{"formula": "CaCo2Mn4O12", "sg": "C2", "xc": "HSE", "magnitude of the largest Mn magnetic moment within atomic spheres [μ_B]": 2.63}
{"formula": "TbMn₂O₅", "sg": "Pbam", "xc": "HSE", "remark": "4f moments left out", "magnitude of the largest Mn magnetic moment within atomic spheres [μ_B]": 3.27, "expt.": "TbMn2O5 (phase not stated): ordered moment = 2.95 μB (for Mn, 1.5 K, Mn4+ site, helical order, neutron diffraction)"}
{"formula": "LiCrCl4", "sg": "Imma", "xc": "HSE", "magnitude of the largest Cr magnetic moment within atomic spheres [μ_B]": 2.76}
{"formula": "Cs2ScV3F12", "sg": "R-3m", "xc": "HSE", "magnitude of the largest V magnetic moment within atomic spheres [μ_B]": 2.03}
{"formula": "NiVBr6", "sg": "P-31m", "xc": "HSE", "magnitude of the largest Ni magnetic moment within atomic spheres [μ_B]": 1.62, "magnitude of the largest V magnetic moment within atomic spheres [μ_B]": 1.08}
{"formula": "Ce2SnO2", "sg": "I4/mmm", "xc": "HSE", "magnitude of the largest Ce magnetic moment within atomic spheres [μ_B]": 0.87}
{"formula": "AgCu2TeO6", "sg": "C2/c", "xc": "HSE", "magnitude of the largest Cu magnetic moment within atomic spheres [μ_B]": 0.75, "magnitude of the largest Ag magnetic moment within atomic spheres [μ_B]": 0.44, "magnitude of the largest O magnetic moment within atomic spheres [μ_B]": 0.19}
{"formula": "Mn₃Al₄Cr₂O₁₂", "sg": "C2/m", "xc": "HSE", "magnitude of the largest Mn magnetic moment within atomic spheres [μ_B]": 4.03, "magnitude of the largest Cr magnetic moment within atomic spheres [μ_B]": 2.48}
{"formula": "KPuVCl₆", "sg": "P3̄1c", "xc": "HSE", "magnitude of the largest Pu magnetic moment within atomic spheres [μ_B]": 4.72, "magnitude of the largest V magnetic moment within atomic spheres [μ_B]": 2.50}
{"formula": "Rb2CeNb2O7", "sg": "Cmcm", "xc": "HSE", "magnitude of the largest Ce magnetic moment within atomic spheres [μ_B]": 0.96}
{"formula": "CaBiMn2O6", "sg": "Pmn21", "xc": "HSE", "magnitude of the largest Mn magnetic moment within atomic spheres [μ_B]": 3.16}
{"formula": "FeH₂P₂O₇", "sg": "C2/c", "xc": "HSE", "magnitude of the largest Fe magnetic moment within atomic spheres [μ_B]": 3.43}
{"formula": "Mn₅CrO₈", "sg": "C2/m", "xc": "HSE", "magnitude of the largest Mn magnetic moment within atomic spheres [μ_B]": 4.03, "magnitude of the largest Cr magnetic moment within atomic spheres [μ_B]": 2.44}
{"formula": "K3Sr2WO6", "sg": "P-1", "xc": "HSE", "magnitude of the largest W magnetic moment within atomic spheres [μ_B]": 0.43}
{"formula": "U₂NpO₆", "sg": "P3̄m1", "xc": "HSE", "magnitude of the largest Np magnetic moment within atomic spheres [μ_B]": 2.71, "magnitude of the largest U magnetic moment within atomic spheres [μ_B]": 1.72}
{"formula": "CsCuFe2Br8", "sg": "C2/m", "xc": "HSE", "magnitude of the largest Fe magnetic moment within atomic spheres [μ_B]": 3.91, "magnitude of the largest Br magnetic moment within atomic spheres [μ_B]": 0.12}